* monoclinic zirconium oxide (P21/c), F_O-Si_Zr complex, charge +1, at a 3-fold site of O, C1 symmetry: r2SCAN mean separation of the defect's silicon atom from 3 neighbouring oxygen atoms 1.744 angstrom, mean separation of the defect's fluorine atom from 2 neighbouring zirconium atoms 2.192 angstrom, total spin moment m_spin 0 μB